First-principles data

rev-vdW-DF2 gives the formation of SiH3* and Br* from adsorbed SiH3Br on (010)-oriented ScSi with Sc/Si surface termination (Miller indices for c < a < b) (remark: this method missed its lab check; the saddle has no imaginary mode on a rigid slab; it probably has a faster way to split; the saddle is mainly another motion than the bond's breaking) an energy barrier for the surface reaction from the adsorbed initial state of 0.01 eV and a TS energy vs. gas-phase reactant of -1.70 eV.